First-principles data

Formula & Space group & Case & Functional & Result \\
\hline
NiIn5 & P4/mmm & - & WC & density of states within about 0.2 eV of the Fermi level 0.545 states/eV per atom; energy relative to the Pmma structure 47.05 meV/atom \\
Ge2Nb2SiTi3Zr & Amm2 & biaxially strained by -1.2% in the (010) plane & vdW-DF-cx & density of states within about 0.2 eV of the Fermi level 0.357 states/eV per atom \\
Ge3Mn2PtSc3 & Amm2 & magnetic ordering: ferromagnetic & DFT-PBEsol & density of states within about 0.2 eV of the Fermi level 0.650 states/eV per atom; spin polarisation near the Fermi level -27.79 %; largest spin moment on one atom 2.013 μB \\
LaNiO3 & R-3c & +1.5% biaxial strain in the (0001) plane & r2SCAN+SOC & density of states within about 0.2 eV of the Fermi level 0.318 states/eV per atom; energy relative to the unstrained cell 4.948 meV/atom; mean in-plane stress, positive in tension 4.701 GPa \\
CoRhTiTl & I-4m2 & fixed TiRhCoCd cell & DFT-r2SCAN & density of states within about 0.2 eV of the Fermi level 0.376 states/eV per atom; mean Fermi velocity 4.331 10⁵ m/s; spin polarisation near the Fermi level 66.29 %; shear modulus (Hill average) 66.48 GPa; Young's modulus (Hill average) 181.4 GPa; largest spin moment on one atom 1.357 μB \\
BFe6GaIn & P-6 & magnetic ordering: ferromagnetic & r2SCAN+rVV10 & density of states within about 0.2 eV of the Fermi level 0.571 states/eV per atom; spin polarisation near the Fermi level -69.70 %; largest spin moment on one atom 2.761 μB \\
MnNi5 & P-62m & - & DFT (LDA) & density of states within about 0.2 eV of the Fermi level 1.576 states/eV per atom; spin polarisation near the Fermi level -7.61 %; largest spin moment on one atom 2.574 μB \\
Hf4InGa & Cmmm & +2.4% uniaxial strain along [010] & DFT-PBEsol & density of states within about 0.2 eV of the Fermi level 0.424 states/eV per atom; energy relative to the unstrained cell 1.342 meV/atom; uniaxial stress, positive in tension 0.781 GPa \\